Simulation summary

Task: estimate the WC result for the Ga1 Li1 S2(110) surface (space group I-42d, #122) (10.0 Å slab).
Answer: computed bandgap energy 2.6 eV
In experiments on bulk Ga1 Li1 S2 (Pna21), the band gap is 4.15 eV.

Task: estimate the HSEsol result for β-quartz GeO2.
Answer: computed bandgap energy 5.1 eV
Experiment gives GeO2 (rutile, P42/mnm) a band gap of 4.68 eV.

Task: estimate the HSE06@PBE result for the F3 Lu1(11-20) surface (space group P-3m1, #164) (3.9 Å slab).
Answer: computed bandgap energy 9.9 eV

Task: estimate the DFT-PBE result for Hf1 N4 Si2 (space group P2_1/m, #11).
Answer: computed bandgap energy 2.2 eV